Simulation summary

According to PBE, Ca6PAsCl6 (space group P4/mmm) has a lowest optical phonon at the zone centre (negative if imaginary) of 60.48 cm⁻¹, a mean electronic relative permittivity of 4.425 and a long-wavelength refractive index (mean over directions) of 2.103.
At the PBE level, Al5Ta3 (space group Pmmm) ((001) in-plane biaxial strain of +1%) shows a lattice constant a of 3.915 Å, a lattice constant b of 4.118 Å, a lattice constant c of 8.232 Å, a density of 8.480 g/cm³, a mean distance to the nearest neighbour of 2.782 Å and a shortest distance from Al to its first shell of neighbours of 2.744 Å.
At the PBEsol level, HfSnO4 (space group Pmc21) (remark: doubtful) shows a hole mass (harmonic mean over directions) of 7.090 m_e.
At the PBEsol level, WZ indium arsenide ((0001) in-plane biaxial strain of -1%) shows an energy relative to the unstrained cell of 2.334 meV/atom and a mean in-plane stress, positive in tension of -1.219 GPa.
At the PBE level, BeZnSeTe (space group P3m1) (-1.5% biaxial strain in the (0001) plane) shows a static dielectric constant of 9.
At the LDA level, TiWO4 (space group Cmmm) (+2% (010) biaxial strain, out-of-plane dimension fixed) shows a density of states within about 0.2 eV of the Fermi level of 0.682 states/eV per atom.
According to SevenNet-l3i5 (machine-learned potential), NiPd2Si6 (space group Immm) (remark: without LO-TO splitting) has a highest zone-center phonon of 336 cm⁻¹.
According to SevenNet-l3i5+D3(BJ) (machine-learned potential), NbTaO5 (space group Pmm2) ((001) in-plane biaxial strain of +1%) has a volume of 13 Å³ per atom.